{"formula": "Ta2VMn", "sg": "P4/mmm", "xc": "r2SCAN", "heat of formation [eV/atom]": -0.06}
{"formula": "trigonal hafnium zirconium nitride Hf2Zr3N4", "sg": "P-3m1", "xc": "r2SCAN", "heat of formation [eV/atom]": -1.73}